Simulation summary

r²SCAN+rVV10 gives wurtzite AlN with Sr on 12.5% of the cation sites and Ge on 12.5% of the cation sites (stress-free, one quasi-random Al36Sr6Ge6N48 cell, uniform polarization reversal through the layered hexagonal structure) (remark: not checked against measurements) a switching barrier of 341.6 meV per formula unit, an energy of the reversed state relative to the start, with the dopants left in place of -12.4 meV per formula unit and a spontaneous polarization (half the charge switched along c) of 127.1 μC/cm².
GGA-PBEsol predicts that Li/P co-substituted wurtzite GaN with cation-site fractions of 8.33% Li and 8.33% P (σ = 0, Ga$_{40}$Li$_4$P$_4$N$_{48}$ SQS (one configuration), homogeneous P reversal, wurtzite → h-BN-like → inverted wurtzite) (remark: not checked against measurements) has a switching barrier of 336.6 meV per formula unit, an energy of the reversed state relative to the start, with the dopants left in place of 8.7 meV per formula unit and a spontaneous polarization (half the charge switched along c) of 136.0 μC/cm².
r²SCAN+rVV10 gives Mg/Si co-substituted wurtzite AlN with cation-site fractions of 16.7% Mg and 16.7% Si ((0001) film, -1% biaxial strain, Al$_{32}$Mg$_8$Si$_8$N$_{48}$ SQS cell, homogeneous polarization switching via the h-BN-like structure) (remark: not checked against measurements) a switching barrier of 504.7 meV per formula unit, an energy of the reversed state relative to the start, with the dopants left in place of 0.9 meV per formula unit and a spontaneous polarization (half the charge switched along c) of 139.2 μC/cm².
DFT-LDA gives the polar Pca2₁ phase of HfO$_2$ with 6.25 cat.% Y and compensating vacancies on 1.56% of O sites (+1% biaxially strained (111) film, disorder represented by a single Hf$_{30}$Y$_2$O$_{63}$ SQS, concerted polarization flip via Pbcm as the oxygens pass between cations from one side of their plane to the other) (remark: not checked against measurements) a switching barrier of 169.3 meV per formula unit, an energy of the reversed state relative to the start, with the dopants left in place of -0.2 meV per formula unit and a spontaneous polarization (half the charge switched along c) of 68.1 μC/cm².
GGA-PBEsol predicts that Sr- and W-codoped o-HfO$_2$ (Pca2₁), Sr at 3.12% and W at 3.12% of the cation sublattice (0 GPa, one Hf$_{30}$SrWO$_{64}$ quasirandom supercell, spatially uniform +P to −P switching, tetragonal pathway) (remark: not checked against measurements; probably an upper bound; the tetragonal structure is distorted) has a switching barrier of 60.1 meV per formula unit.
DFT-LDA gives cation–anion codoped Pca2₁ Hf$_{0.5}$Zr$_{0.5}$O$_2$ (Ta on 12.5% of cation sites, N on 6.25% of anion sites) (0 GPa, one Hf$_{14}$Zr$_{14}$Ta$_4$O$_{60}$N$_4$ quasirandom supercell, spatially uniform +P to −P switching, tetragonal pathway) (remark: not checked against measurements; the tetragonal structure is distorted) a switching barrier of 72.1 meV per formula unit, an energy of the reversed state relative to the start, with the dopants left in place of -0.3 meV per formula unit and a spontaneous polarization (half the charge switched along c) of 57.3 μC/cm².
r²SCAN predicts that Ca- and W-codoped o-HfO$_2$ (Pca2₁), Ca at 3.12% and W at 3.12% of the cation sublattice (zero stress, single Hf$_{30}$CaWO$_{64}$ SQS cell, homogeneous polarization switching with polar and spacer layers interchanged) (remark: not checked against measurements; another path to the same state is lower) has a switching barrier of 47.6 meV per formula unit.
GGA-PBEsol gives wurtzite AlN with Sr on 4.17% of the cation sites and Ti on 4.17% of the cation sites (stress-free, one quasi-random Al44Sr2Ti2N48 cell, uniform polarization reversal through the layered hexagonal structure) (remark: not checked against measurements) a switching barrier of 201.0 meV per formula unit, an energy of the reversed state relative to the start, with the dopants left in place of 7.9 meV per formula unit and a spontaneous polarization (half the charge switched along c) of 129.5 μC/cm².
r²SCAN predicts that the polar Pca2₁ phase of HfO$_2$ with 6.25 cat.% Er and compensating vacancies on 1.56% of O sites (uniform switching through the tetragonal structure, (111) film, ε$_{biax}$ = 0%, one quasirandom Hf$_{30}$Er$_2$O$_{63}$ cell) (remark: not checked against measurements) has a switching barrier of 69.0 meV per formula unit, an energy of the reversed state relative to the start, with the dopants left in place of 15.5 meV per formula unit and a spontaneous polarization (half the charge switched along c) of 47.7 μC/cm².
r²SCAN predicts that the polar Pca2₁ phase of Hf$_{0.5}$Zr$_{0.5}$O$_2$ with 3.12 cat.% Ba and compensating vacancies on 1.56% of O sites ((111)-oriented film at 0% biaxial strain, single Zr$_{16}$Hf$_{15}$BaO$_{63}$ special quasirandom structure, lowest unconstrained polarization-switching path found for 32 formula units) (remark: not checked against measurements) has a switching barrier of 48.3 meV per formula unit.
DFT-LDA gives Sr- and Mo-codoped o-ZrO$_2$ (Pca2₁), Sr at 6.25% and Mo at 6.25% of the cation sublattice (zero stress, one Zr$_{28}$Sr$_2$Mo$_2$O$_{64}$ SQS supercell, coherent switching, oxygen moving across the cation planes, Pbcm pathway) (remark: not checked against measurements) a switching barrier of 108.8 meV per formula unit, an energy of the reversed state relative to the start, with the dopants left in place of 2.4 meV per formula unit and a spontaneous polarization (half the charge switched along c) of 67.3 μC/cm².
r²SCAN+rVV10 predicts that the polar Pca2₁ phase of Hf$_{0.5}$Zr$_{0.5}$O$_2$ with 6.25 cat.% Lu and compensating vacancies on 1.56% of O sites ((001)-oriented film at 0% biaxial strain, single Hf$_{15}$Zr$_{15}$Lu$_2$O$_{63}$ special quasirandom structure, lowest unconstrained polarization-switching path found for 32 formula units) (remark: not checked against measurements; the path passes a structure below both polar states) has a switching barrier of 33.5 meV per formula unit.